First-principles data

We ran r2SCAN meta-GGA on MnFe5Co2 (I4/mmm) and found that its lattice constant a is 5.760 Å and its lattice constant c is 5.648 Å.

When an indium-on-germanium substitution (In_Ge) in Hf3Ge2 (P4/mbm) (on 1 of 12 sublattice sites) is calculated with r2SCAN meta-GGA, the lattice constant a is 7.168 Å, the lattice constant c is 3.700 Å, the mean distance from the doped site to its 9 nearest neighbours is 2.862 Å and the change in volume per atom is 1.391 %.